DFT results

compound  symmetry  theory  remark  formation energy [eV per atom]
Ti2VFe3  P-3m1  GGA-PBE  doubtful: it includes the strain energy of another functional's geometry  -0.29